Within PBEsol on rescaled r2SCAN geometries, the V_Si–N complex in rhodium silicide (RhSi) in Pnma (N coordinated by 2 Si and 3 Rh, vacancy formation energy included, N from NH3 releasing H2, removed Si referenced to elemental Si) (remark: not checked against measurements) is found to have a heat of solution without zero-point correction of 5.39 eV and a solution energy including r2SCAN zero-point energy of 4.95 eV.

Within r2SCAN+rVV10 on r2SCAN geometries, the recoil ejection of SiF from the surface of Si(111):F (1 F on each outermost Si) (SiF recoiling as a unit along the outward normal, bound to the surface by 3 Si–Si bonds, its Si initially 1.61 Å below the uppermost atom, 1.15 nm² supercell at 0 K) (remark: the same calculation in r2SCAN missed its lab check on differences between elements' cohesive energies) is found to have an unrelaxed binding energy of SiF (cost of removal as a neutral unit, all atoms fixed) of 6.26 eV.

An H atom (of a hydroxyl; nearest O at 0.968 and 2.86 Å; its O has Ga at 1.93 Å (which has 4 O), Zn at 2.03 Å (5 O)) at interstitial H (charge -1; as a hydroxyl; nearest metals Ga at 2.4 Å, Zn at 2.5 Å, In at 3.1 Å, Ga at 3.4 Å and Zn at 3.6 Å) in a-InGaZnO4 (low density, 5.53 g/cc) was studied in HSE06 on r2SCAN geometries (remark: such values missed their lab check, which had only other elements; a learned potential made the glass; metals trap two of the electrons, and in HSE06 such forms are almost never as stable as charge +1; includes a lasting rearrangement of the glass), where its ²H C_Q equals 0.297 MHz and its asymmetry parameter of the nuclear quadrupole interaction equals 0.04.

Within rev-vdW-DF2, cyclo[CCHCHCHCHCH] adsorbed on Mo/Si-terminated tetragonal MoSi2(110) (remark: this method missed its lab check) is found to have a reaction energy of formation from gaseous CH4 and gaseous H2 of 5.94 eV.

InGaZnO4 (R3m) containing 3.1×10²¹ cm⁻³ of Sb_Zn defects (25% of Zn sites) (periodically doped crystal, Ga and Zn segregated by layer, neutral dopants in a C_s configuration, cell held at the pristine r2SCAN size and shape, no spin-orbit interaction) was studied in HSE06 on r2SCAN geometries (remark: not checked against measurements; the valence band edge is ill-defined), where its shift caused by doping in the lowest of the levels split from the top of the valence band equals -0.860 eV, its spectral weight (SW) of the lowest of the levels split from the top of the valence band equals 16 %, its doping-induced shift of the second-lowest sublevel of the split valence band edge equals -0.621 eV, its spectral weight in the next-to-lowest level arising from valence band edge splitting equals 20 %, its shift on doping of the third-lowest level into which the valence band edge splits equals -0.321 eV and its spectral weight of the third-lowest level into which the valence band edge splits equals 25 %.

D0a Ni3Mo (structure optimized with r2SCAN, axes chosen so that b > c > a) was studied in r2SCAN + SOC, where its ballistic-limit conductance per cross-sectional area, current crossing the (001) plane equals 0.387 ×10¹⁵ S/m², its ballistic-limit conductance per cross-sectional area, current crossing the (100) plane equals 0.457 ×10¹⁵ S/m², its ballistic-limit conductance per cross-sectional area, current crossing the (010) plane equals 1.17 ×10¹⁵ S/m², its ballistic-limit conductance per cross-sectional area, current crossing the (110) plane equals 0.808 ×10¹⁵ S/m², its ballistic-limit conductance per cross-sectional area, current crossing the (101) plane equals 0.450 ×10¹⁵ S/m² and its ballistic-limit conductance per cross-sectional area, current crossing the (011) plane equals 0.810 ×10¹⁵ S/m².

gaseous La(NH2) (name: amidolanthanum) was studied in ωB97M-V//ωB97X-D3(BJ) (remark: not checked against measurements), where its first adiabatic ionization energy equals 5.28 eV, its vertical first electron affinity equals 0.31 eV, its EA_adiab equals 0.36 eV and its VDE (anion) equals 0.44 eV.

Within r2SCAN+rVV10, MoCl5 adsorbed on a full inhibitor layer of phenylphosphonic acid (bound by PhPO3H2 + OH* → PC6H6O3* + H2O; 3.4 per nm²) on amorphous SiO2 with 4.1 OH/nm² (1.45 nm² supercell) (remark: not checked against measurements; one patch of a glass that a learned potential made; the slab has a lower form) is found to have a molecular adsorption energy, E(surface + molecule) − E(surface) − E(molecule) of -0.63 eV.

A surface Al atom (bonded to 4 O, and to O of the adsorbate; 3.2 Å below the adsorbate-free surface's top heavy atom; one of 2 alike) beside reacted MeCHO (bonded to the surface, from which H2O came loose) on amorphous Al2O3 with 7.2 OH per nm² (coverage 0.90 per nm²) was studied in PBEsol ΔSCF on r2SCAN+rVV10 geometries (remark: one small patch, and a learned potential made the glass; the surface is metastable, as it has a lower form; its calibration, in a metal, may not carry over; other products may be lower), where its BE(Al 2p3/2) relative to E_vac of the surface prior to adsorption (single-line experimental calibration) equals 79.46 eV.

Within harmonic transition-state theory on optB88-vdW//rev-vdW-DF2, the reaction MoH2Cp2* → MoH2(cyclo[CCHCHCHCH])(Cp)* + H* on Mo(110) precovered with 1.7 (Cp) per nm² (surface cell area 1.75 nm²) (remark: the same calculation in rev-vdW-DF2 missed its lab check on clean surfaces' barriers; may be too fast, as any rise to the separated fragments isn't counted) is found to have a log10 of the rate constant of the forward reaction in s⁻¹ at 200 °C of 3.6, a log10 of the rate constant of the forward reaction in s⁻¹ at 300 °C of 5.3, a log10 of the rate constant of the forward reaction in s⁻¹ at 400 °C of 6.4 and a log10 of the reactive sticking probability at 300 °C, assuming no blocking by the layer of 0.0.

Within RPBE//rev-vdW-DF2, COOH(a) → CO2(a) + H(a) on the Ru(10-15) facet is found to have an energy barrier for the surface reaction from the adsorbed initial state of 1.05 eV.

Within r2SCAN+rVV10, a substrate-free Hf0.5Zr0.5O2 film with a thickness of 12 cation layers, cut parallel to the (011) plane of the polar Pca21 crystal (polarized along c, alternating planes of hafnium and zirconium, F⁻ attached to the positive face and fluorine substituted for oxygen on the negative face, 1 of each per 37 Å²) (remark: not checked against measurements) is found to have a cation Bader charge averaged over cation layer 7 (layer 1 at the positive polar face) of 2.67 e, a cation Bader charge averaged over cation layer 8 (layer 1 at the positive polar face) of 2.67 e, a cation Bader charge averaged over cation layer 9 (layer 1 at the positive polar face) of 2.67 e, a cation Bader charge averaged over cation layer 10 (layer 1 at the positive polar face) of 2.67 e, a cation Bader charge averaged over cation layer 11 (layer 1 at the positive polar face) of 2.69 e and a cation Bader charge averaged over cation layer 12 (layer 1 at the positive polar face) of 2.62 e.

the decomposition of the ZnF adsorbate to Zn and F adatoms on tungsten (110) was studied in harmonic transition-state theory on optB88-vdW//rev-vdW-DF2 (remark: the same calculation in rev-vdW-DF2 missed its lab check on barriers), where its log10 of the rate constant of the forward reaction in s⁻¹ at 200 °C equals 12.3, its log10 of the rate constant of the forward reaction in s⁻¹ at 300 °C equals 12.3, its log10 of the rate constant of the forward reaction in s⁻¹ at 400 °C equals 12.4 and its log10 of the backward rate constant in site⁻¹ s⁻¹ at 300 °C and unit coverages equals 10.2.

Within r2SCAN on HSE06 geometries, a substitutional iron impurity at the silicon site (FeSi) in 4H-SiC (4H polytype, charge 0, spin 2, on the hexagonal site of Si, about Cs symmetry, nucleus: Si with 4 C at 1.87 to 1.89 Å, 3.1 Å from the atom with the most spin, mean of 4 alike) is found to have a site spin magnetisation (Voronoi-cell integration) of 0.023 electrons.

Within rev-vdW-DF2//r2SCAN+rVV10, the reaction O-H* + Hf(NEtMe)4 → O-Hf(NEtMe)3* + HNEtMe (Hf(NEtMe)4 = tetrakis(ethylmethylamido)hafnium) on wurtzite CoO(0001) with 5.7 bridging OH per nm² (a model of cobalt's native oxide) (1.40 nm² cell) (remark: not checked against measurements; this method nearly closes the oxide's gap) is found to have a ΔE, separated reactants → adsorbed products of -2.67 eV, a reaction energy to the fully separated products, referenced to the separated reactants of -2.12 eV and an E_des of the gaseous product of 0.55 eV.

Within r2SCAN+rVV10, a shorted capacitor of polar (Pca21) ZrO2 (001) between N-ended TaN(111) electrodes (8 cation planes thick, rock-salt TaN strained to fit the film, abrupt single-domain model, polarization counted from cubic fluorite, polarity named as it started, planes counted from the interface that the polarization points away from) (remark: not checked against measurements; the film didn't stay uniform, so its phase and any polarization are only the starting ones; an electrode reconstructed) is found to have a layer-resolved density of states at E_F for cation layer 1 of 0.0011 per eV per cation, a layer-resolved density of states at E_F for cation layer 2 of 5.2e-05 per eV per cation, a layer-resolved density of states at E_F for cation layer 3 of 5.7e-06 per eV per cation, a layer-resolved density of states at E_F for cation layer 4 of 6.5e-07 per eV per cation, a layer-resolved density of states at E_F for cation layer 5 of 5.8e-06 per eV per cation and a layer-resolved density of states at E_F for cation layer 6 of 6.7e-05 per eV per cation.

Within HSE06 hybrid DFT, the hydrogen–nitrogen complex (H_i–N_i) in m-HfO2 (total magnetic moment 1 μB for q = +1 and 0 μB for q = 0, metastable configuration at q = +1) (remark: one charge is never the lowest (negative U); such values missed their lab check) is found to have a Franck–Condon energy E_FC in final charge state +1, from the ground-state geometry of initial charge state 0 of 1.35 eV, a S_HR in charge state +1, from the geometry of charge state 0 of 51, an accepting-mode phonon energy ħΩ for charge state +1, along the +1/0 configuration coordinate of 23 meV, a Franck–Condon energy E_FC in final charge state 0, from the ground-state geometry of initial charge state +1 of 1.81 eV, a S_HR in charge state 0, from the geometry of charge state +1 of 51 and an accepting-mode phonon energy ħΩ for charge state 0, along the +1/0 configuration coordinate of 32 meV.

a free pair of neutral magnesium and chromium atoms (unrestricted formalism, lowest electronic state obtained) was studied in scalar-relativistic r2SCAN, where its expectation value of S² at a separation of 1.6 Å equals 12.02, its expectation value of S² at a separation of 1.8 Å equals 12.02, its expectation value of S² at a separation of 2 Å equals 12.02, its expectation value of S² at a separation of 2.2 Å equals 12.02, its expectation value of S² at a separation of 2.4 Å equals 12.02 and its expectation value of S² at a separation of 2.6 Å equals 12.03.

Within PBE0-D3(BJ)//ωB97X-D3(BJ), the gas-phase dissociative ionization e⁻ + RhCp(CO)(PH3) → Rh(CO)(PH3)⁺ + Cp + 2 e⁻ (remark: not checked against measurements; a ground state's spin is unsure) is found to have a thermochemical threshold at 0 K of 10.53 eV.

A surface Ti atom (bonded to H and 8 Si, and to As of the adsorbate; level with the adsorbate-free surface's top heavy atom) beside reacted AsH3 (split into AsH2 (on Si and Ti) and H (on Si and Ti)) on bare C54-TiSi2(001) (coverage 0.64 per nm²) was studied in r2SCAN+rVV10 (remark: the thin slab distorts; the surface is metastable, as it has a lower form; other products may be lower), where its interatomic distance between bonded Ti and H atoms equals 1.96 Å, its minimum Ti–Si bond length equals 2.59 Å, its longest Ti–Si bond length equals 3.01 Å and its d(Ti–As_ads) equals 2.66 Å.

Within transition-state theory on ωB97M-V//r2SCAN+rVV10 (no better than guessing on published processes), the initial uptake of MoO2Br2 with no inhibitor on amorphous WO3 with 4.1 OH per nm² (a model of tungsten's native oxide) versus amorphous SiO2 with 4.1 OH per nm² (precursor at 10 Pa) (remark: r2SCAN+rVV10 missed its lab check on sticking probabilities; first steps on ideal surfaces, not a film's selectivity; one patch of a glass that a learned potential made; the limits are for a further step that takes 1 s or no time; the slab has a lower form; this approach missed its lab check on selectivity) is found to have a lower limit of log10 of the uptake rate on oxidised W over that on SiO2 at 250 °C of -0.2, a lower limit of log10 of the uptake rate on oxidised W over that on SiO2 at 400 °C of -0.1, a lower limit of log10 of the uptake rate on oxidised W over that on SiO2 at 550 °C of -0.1, a log10(r_ox-W/r_SiO2) upper bound (250 °C) of 3.0, a log10(r_ox-W/r_SiO2) upper bound (400 °C) of 2.4 and a log10(r_ox-W/r_SiO2) upper bound (550 °C) of 1.9.

Within PBE0-D3(BJ)//ωB97X-D3(BJ), the gas-phase ion-pair process e⁻ + Nb(OH)3 → Nb(OH)2⁺ + OH⁻ + e⁻ (remark: not checked against measurements; a ground state's spin is unsure) is found to have a thermochemical threshold at 0 K of 9.74 eV.

gaseous ScCl2(OMe) (name: dichloro(methoxo)scandium) was studied in binary-encounter-Bethe (BEB) theory on Hartree-Fock orbitals with an ωB97M-V threshold (remark: not checked against measurements; Hartree-Fock's electronic state may differ from DFT's), where its total electron ionization cross section at 12 eV equals 0.131 Å², its total electron ionization cross section at 15 eV equals 1.69 Å², its total electron ionization cross section at 20 eV equals 4.85 Å², its total electron ionization cross section at 30 eV equals 9.14 Å², its total electron ionization cross section at 50 eV equals 12.7 Å² and its total electron ionization cross section at 70 eV equals 13.5 Å².

An ordered monolayer of the thiol C11H25NS (R-SH → RS* + ½ H2, R = 11-aminoundecyl) on pristine (111) facet of Au (Γ = 3.92 molecules nm⁻², 2/cell) was studied in rev-vdW-DF2 (remark: without the metal adatoms that real thiolates bind; without the herringbone reconstruction), where its number of gauche defects in the chains equals 0 per cell, its average number of molecule–surface bonds equals 2 per molecule and its average S–Au bond length (molecule–surface) equals 2.47 Å.

the reaction Ni(CO)4* → Ni(CO)3* + CO* on Al/Ni-terminated NiAl(110) precovered with 2.1 C2H5 per nm² (0.94 nm² cell) was studied in rev-vdW-DF2 (remark: this method missed its lab check on clean surfaces' barriers; no saddle was found on the path), where its E_a,app along the proposed path (gas-phase reactant as reference) equals -1.63 eV.

the gas-phase reaction GaBr3(OMe2) → GaBr3 + Me2O was studied in a collision-limit estimate on CCSD(T)//PBE0-D3(BJ) (remark: not checked against measurements), where its upper bound on log10(k∞/s⁻¹) at 200 °C equals 7.0, its upper bound on log10(k∞/s⁻¹) at 300 °C equals 8.9 and its upper bound on log10(k∞/s⁻¹) at 400 °C equals 10.2.

Within ωB97M-V/SMD//B3LYP-D4, acid hydrolysis of the Si–N bond of Si(NH2)2-NH in the Si(NH2)2NH(SiH2NH)2 ring (silicon nitride cluster model) with H3O⁺ in aqueous solution (3 added explicit waters, c(etchant) = 1 mol/L, along the associative path) (remark: this method missed its lab check; the change with temperature is unreliable; probably overstates the barrier, as another protonated group would leave first; another path, with a much lower barrier, may be taken instead; ωB97M-V's Si-N barriers are far below those from measured etch rates) is found to have a ΔG‡ at 80 °C (maximum rise in G from the reactants or any prior minimum) of 70.6 kJ/mol, a lg(k/s⁻¹) per bond from Eyring theory at 80 °C and c(etchant) = 1 mol/L of 2.4, a ΔG‡ at 160 °C (maximum rise in G from the reactants or any prior minimum) of 73.2 kJ/mol and a lg(k/s⁻¹) per bond from Eyring theory at 160 °C and c(etchant) = 1 mol/L of 4.1.

Within ωB97M-V//ωB97X-D3(BJ), the Te(NH2)⁺ + NH2 + 2e⁻ channel in electron ionization of gas-phase Te(NH2)2 (remark: not checked against measurements; a ground state's spin is unsure) is found to have a thermochemical threshold at 0 K of 10.44 eV.

the aqueous cleavage of the Si-N bond of Si(OH)3-N(SiH3)2 (a cluster model of silicon nitride) by H2SO4 (3 further explicit waters, etchant at 1 mol/L, its parts already together, associative path) was studied in PBE0-D3(BJ)/SMD//B3LYP-D4 (remark: this method missed its lab check; the change with temperature is unreliable; ωB97M-V's Si-N barriers are far below those from measured etch rates), where its decadic logarithm of the Eyring–Polanyi rate per bond in s⁻¹ at 80 °C with the pre-formed etchant complex at 1 mol dm⁻³ equals 4.3 and its decadic logarithm of the Eyring–Polanyi rate per bond in s⁻¹ at 160 °C with the pre-formed etchant complex at 1 mol dm⁻³ equals 4.0.

Within DFT-LDA, layered hexagonal GaN alloyed with La (25% of the cation sublattice), flat layers imposed (stress-free, Ga36La12N48 SQS supercell, one configuration) (remark: not checked against measurements) is found to have a lattice constant a of 3.503 Å and a c lattice parameter of 4.961 Å.

Within r2SCAN+rVV10 + harmonic transition-state theory on rescaled r2SCAN geometries and vibrations, phosphorus interstitial migration in CuAl2 intermetallic in I4/mcm (along the [001] axis of most rapid transport, exposed to PH3 and H2 at 1 bar each, treated as a dilute solid solution with no compound precipitation) (remark: not checked against measurements) is found to have a log₁₀ of the permeability Φ (atoms m⁻¹ s⁻¹) at 100 °C of 4.6, a log₁₀ of the permeability Φ (atoms m⁻¹ s⁻¹) at 400 °C of 12.9 and a log₁₀ of the permeability Φ (atoms m⁻¹ s⁻¹) at 800 °C of 16.9.

the gas-phase dissociation SnH3Br⁺ → SnH2Br⁺ + H was studied in ωB97M-V//ωB97X-D3(BJ) (remark: not checked against measurements), where its fragmentation energy at 0 K equals 0.87 eV.